Computed values

r2SCAN+rVV10 run on As3 Ga1 In2 in No. 119, at 600 K finished: frequency below which heat is carried (50%) = 38 cm-1, frequency below which heat is carried (90%) = 101 cm-1
r2SCAN+rVV10 run on Ge1 I2 La2 in No. 166, at 300 K finished: frequency below which heat is carried (50%) = 38 cm-1, frequency below which heat is carried (90%) = 113 cm-1